Simulation summary

Q: What does DFT (LDA) give for InMn2O6Ta (space group #146)?
A: The largest spin moment on one atom is 4.293 μB.

Q: What does DFT-PBEsol give for AgBiCuK4Sb (space group #8) (uniaxial [001] strain of +1.5%)?
A: The mean electron effective mass is 0.26 electron masses.

Task: estimate the SCAN+rVV10 result for As2In3Sb (space group #71) (remark: doubtful: it includes the strain energy of another functional's geometry).
Answer: formation energy -0.06 eV per atom

Task: estimate the DFT-HSE06 result for Ag2La4MgZn (space group #166).
Answer: elastic constant C33 79.39 GPa, elastic constant C44 13.33 GPa, Poisson's ratio (Hill average) 0.337, longitudinal speed of sound in a polycrystal 3.269 km/s, transverse speed of sound in a polycrystal 1.622 km/s and elastic Debye temperature 176.7 K